GeSi₂ (I4̄m2, No. 119); M11; computed band gap 4.72 eV
Zr₄AsO₂S (P6̄m2, No. 187); hybrid DFT (HSE06); near-Fermi-level density of states (DOS, window half-width ≈ 0.2 eV) 0.551 states/eV per atom
Sc₂AlN₃ (C2/m, No. 12), strained +0.75% in shear between [010] and [100]; DD-r²SCANH; computed Eg^dir 2.552 eV
PtCuAl (Imm2, No. 44); DFT (r2SCAN); computed band gap 0.00 eV
RbNa₂AgO₂ (Pnnm, No. 58); DFT (r2SCAN) (remark: doubtful); directionally averaged hole effective mass (harmonic mean) 5.611 m0
FePd2Pt (Fmmm); EAM (force field); highest Gamma-point phonon wavenumber of the calculated cell 236.9 cm⁻¹
Zn2HfO4 (Fd-3m); vdW-DF3-opt2 (remark: doubtful); directionally averaged hole effective mass (harmonic mean) 1.681 m0
GaAlAs₂Sb₄ (Cm, No. 8); DFT-PBEsol; near-Fermi-level density of states (DOS, window half-width ≈ 0.2 eV) 0.274 states/eV per atom
MgZn₂P₂ (P3̄m1, No. 164); DFT-PBEsol; effective mass of electrons 0.21 m0
AlGeO3 (P-31m); MS-B86bl; cell volume per atom 11.9 A^3/atom
As₂O₂Se (I4/mmm, No. 139); DFT (LDA); cell volume per atom 14.1 A^3/atom
HfNb₂TaC₄ (Pmmm, No. 47); DFT (LDA); near-Fermi-level density of states (DOS, window half-width ≈ 0.2 eV) 0.355 states/eV per atom
ordered CdSe₀.₈Te₀.₂ (R3̄m, No. 166); PET-MAD-S 1.6 (machine-learned potential); B0 61 GPa
Ca4Mg (I4/m); DFT-PBEsol; C33 30.12 GPa; C44 17.62 GPa; ν (Hill average) 0.336; speed of sound (longitudinal, polycrystalline) 4.271 km s⁻¹; vt (polycrystal) 2.124 km s⁻¹; ΘD (elastic) 213.4 K
ZrNbGa (I4/mmm, No. 139); r²SCAN+SOC; cell volume per atom 18.9 A^3/atom
MoBr₃ (R3̄c, No. 167); DFT-PBEsol (remark: not the ground state; doubtful: two programs disagree under PBEsol); net spin moment 0.75 μ_B/atom